Calculated properties

* C14 Laves phase Be₂Cr(10-10) surface, slab thickness = 7.3 Å: vdW-DF-cx (remark: doubtful) work function 4.65 eV